Calculated properties

compound, symmetry, functional, electron mass (at 20° from a) [m_e], electron mass (at 20° from the normal to the ab plane) [m_e], electron mass (along b) [m_e]
Tl2SnGeCl6, Cm, r2SCAN+rVV10, 0.66, 1.7, 2.4